DFT results

- monoclinic ordered In<sub>2</sub>Te<sub>0.5</sub>S<sub>0.5</sub> (space group Cm, No. 8), (1+1) SL: DFT-PBEsol crystallographic density D<sub>x</sub> 6.298 g/cm^3, average nearest-neighbor distance 2.813 Å, lattice constant a 12.67 Å, b 4.104 Å, cell parameter along the c axis 6.278 Å, β angle of the conventional unit cell 91.86 °
- CrFePt6 (space group P4/mmm, no. 123), 1/1 superlattice: DFT-PBEsol crystallographic density D<sub>x</sub> 18.44 g/cm^3, average nearest-neighbor distance 2.727 Å, lattice constant a 5.458 Å, cell parameter along the c axis 3.864 Å, mean interatomic distance between chromium and its 12 nearest neighbouring atoms 2.731 Å, mean interatomic distance between iron and its 12 nearest neighbouring atoms 2.729 Å